Calculated properties

Calculations on near-interface Zn_Hf in an a-HfO2/a-InGa3Zn2O8 stack (at a depth of 1.7 Å in amorphous HfO2 from interface 1, 6-fold coordinated by O) with TASK (remark: one site in one model; involves a charge at which the stack's own anions bond to each other; not converged with the cell's size; the same calculation in HSE06 missed its lab check) yield an ε(0/-2) − E_VBM, a-InGa3Zn2O8 of 1.13 eV.